Simulation summary

- the aqueous cleavage of the Si-N bond of Si(NHSiH3)2F-NHSiH3 (a cluster model of silicon nitride) by H3PO4 with H3O⁺, 3 further explicit waters, etchant at 1 mol/L, its parts already together, associative path: ωB97M-V/SMD//B3LYP-D4 (remark: this method missed its lab check; the change with temperature is unreliable; ωB97M-V's Si-N barriers are far below those from measured etch rates) Gibbs energy of activation at 80 °C taken as the largest increase from the reactants or any preceding minimum 39.9 kJ/mol, log10 of the pseudo-first-order Eyring rate constant per bond in s⁻¹ at 80 °C and 1 mol/L preassociated etchant 7.0, Gibbs energy of activation at 160 °C taken as the largest increase from the reactants or any preceding minimum 55.9 kJ/mol, log10 of the pseudo-first-order Eyring rate constant per bond in s⁻¹ at 160 °C and 1 mol/L preassociated etchant 6.2
- HfZrO4 (Pc), vacancy of O next to interstitial H, on the O site with 1 Hf + 2 Zr neighbours at a mean 2.11 Å, net spin 0 μB at charge +1 and 1 μB at charge 0: r2SCAN (remark: one charge is never the lowest (negative U); from an extrapolated curve; such barriers missed their lab check, and real ones can be far lower) classical electron-capture energy barrier from the crossing of the configuration-coordinate curves, initial charge +1 0.05 eV, Marcus barrier for electron capture in charge state +1 0.07 eV
- non-crystalline In-Zn oxide of metal composition In:Zn = 5:1, O atom (of a hydroxyl; neighbours In at 2.24 Å (which has 6 O), In at 2.27 Å (6 O), In at 2.33 Å (6 O); H at 1.007 Å; 1.01 Å from the defect) at interstitial H (charge +1; as a hydroxyl; nearest metals Zn at 2.2 Å, In at 2.5 Å, In at 2.5 Å, Zn at 2.7 Å and In at 2.8 Å): LAK with a full core hole on r²SCAN geometries (remark: such values missed their lab check; a learned potential made the glass) O K-edge absorption onset shift relative to the same atom without the defect 2.07 eV, O K-edge absorption centroid shift relative to the same atom without the defect 1.45 eV
- hydroxylated monoclinic ZrO2(-111) surface (4.5 bridging OH/nm²), N atom (in C10H31N5Ta; bonded to H, 2 C and Ta; donating an H bond to O) of reacted Ta(NMe2)5 (turned into C10H31N5Ta (with H from the slab, on O)), θ = 0.75 nm⁻²: r²SCAN+rVV10 (remark: other products may be lower) r(N-H) 1.04 angstrom, smallest bond length d(N–C) 1.47 angstrom, length of the longest nitrogen–carbon bond 1.48 angstrom, r(N-Ta) 2.36 angstrom, hydrogen-bond distance from the donated H to the O acceptor 1.74 angstrom, vertical distance above the highest heavy atom of the adsorbate-free surface 2.3 angstrom